{"formula": "Ba3N2", "sg": "P-3m1", "xc": "r²SCAN", "remark": "the magnetic order is undecided", "net moment [μB per atom]": 0.05}
{"formula": "Ni2Li5SbO8", "sg": "C2/m, monoclinic", "xc": "r²SCAN+U", "remark": "the magnetic order is undecided", "net moment [μB per atom]": 0.12}
{"formula": "HfNiN2", "sg": "P4/mmm, tetragonal", "xc": "r²SCAN", "net moment [μB per atom]": 0.00}
{"formula": "TaBS4", "sg": "I4_1/amd, tetragonal", "xc": "r²SCAN", "net moment [μB per atom]": 0.00}